* YAG (Y3Al5O12), arsenic at the aluminum position, on the 16a site with 6 O neighbours at a mean 1.92 Å: HSE (remark: the host's gap may be too narrow) (+2/0) level relative to the valence band maximum 3.61 eV, (+2/0) level's depth below the conduction band minimum 2.68 eV
* rutile GeO2, copper at the germanium position, in its lowest form at each charge: DD-r2SCAN (remark: not checked against measurements) (-1/-2) level relative to the valence band maximum 3.32 eV, pressure coefficient of the (-1/-2) charge transition level with respect to the valence band edge 34 meV/GPa, pressure derivative of the (-1/-2) level depth below the conduction-band minimum 18 meV/GPa
* wurtzite GaN [P63mc], molybdenum at the gallium position, in its lowest form at each charge: DD-r2SCAN (remark: not checked against measurements) (+2/+1) level relative to the valence band maximum 1.35 eV, pressure coefficient of the (+2/+1) charge transition level with respect to the valence band edge -4 meV/GPa, pressure derivative of the (+2/+1) level depth below the conduction-band minimum 41 meV/GPa
* α-quartz SiO2 [P3221], Te on O's site, net spin 2 μB at charge +2 and 1 μB at charge +1, in a metastable form at charge +1: HISS (remark: this method missed its lab check) (+2/+1) level relative to the valence band maximum 3.02 eV, (+2/+1) level's depth below the conduction band minimum 5.95 eV
* Ag_W in free-standing monolayer 2H-WSe2: rev-vdW-DF2 (remark: such values missed their lab check) (-1/-2) level relative to the valence band maximum 1.93 eV, (-1/-2) level's depth below the conduction band minimum -0.33 eV, vacuum-aligned ε(-1/-2) -3.39 eV
* 4H-SiC [P63mc], pair made of a vacant carbon site and titanium at the silicon position, on the hexagonal site of C and the quasi-cubic site of Si, net spin 0 μB at charge +2 and 1 μB at charge +1: HSE (+2/+1) level relative to the valence band maximum 0.88 eV, (+2/+1) level's depth below the conduction band minimum 2.26 eV
* monoclinic HfO2, tungsten at the hafnium position: DD-RSH-CAM (remark: spin-orbit coupling matters here, and is left out; less sure for a partly filled d or f shell) (+2/+1) level relative to the valence band maximum 3.33 eV, (+2/+1) level's depth below the conduction band minimum 3.45 eV, (+1/0) level relative to the valence band maximum 3.99 eV, (+1/0) level's depth below the conduction band minimum 2.80 eV
* amorphous Ta2O5 with one added Cu atom, mean over cells' lowest sites: r2SCAN+rVV10 on r2SCAN geometries (remark: not checked against measurements; a learned potential made the glass) (+2/+1) level relative to the valence band maximum 1.89 eV